GFN1-xTB (tight binding) run on TiNbV2N4 (P4/mmm), -2% equibiaxial strain in (110) finished: E_strain = 3.644 meV per atom, direction-averaged in-plane stress σ_ip (positive for tension) = -5.289 GPa
LAK run on Ti2SiGe (Pmmm) finished: E_f = -0.38 eV atom⁻¹
PBEsol run on SrCaSiO4 (Cmcm) finished: conduction-band effective mass = 0.57 m_e
r²SCAN run on TiAl7 (Fm-3m) finished: compression modulus = 102 GPa
PET-OMAD-S (machine-learned potential) run on Pt4Ag3 (R3) finished: lowest ω_opt(Γ) (< 0 if imaginary) = 92.31 cm-1
HSE06 run on WMoN2 (P-6m2) finished: density of states N(E) averaged over approximately E_F ± 0.2 eV = 0.427 states/eV per atom, avg. Fermi velocity v_F = 7.610 10⁵ m/s
r²SCAN run on Pt4Ag3Sn (I4/mmm), +2.4% biaxial strain in the (110) plane, other dimensions held finished: optical reflectance for 589 nm light = 57.41 %, n at 589 nm = 2.510, k at 589 nm = 3.354, n at 193 nm = 1.409, k at 193 nm = 1.668
HSE06 run on Mn3Cu5 (P2/m), on the lattice of Mn3Pd5 finished: theoretical energy gap = 0.00 eV